Calculated properties

Si(100)-(2×1):F with F–Si–Si–F dimers, surface Si atom (bonded to F and 2 Si, and to O of the adsorbate; 1.4 Å below the adsorbate-free surface's top heavy atom) beside reacted hexafluoroacetylacetone (enol) (inserted into a surface Si-Si bond), surface coverage 0.85 nm⁻² by r2SCAN on r2SCAN+rVV10 geometries (remark: other products may be lower) => Q_Bader of Si (ground state) 1.61 e, atoms-in-molecules (AIM) charge on Si with the core vacancy present and its charge counted 0.90 e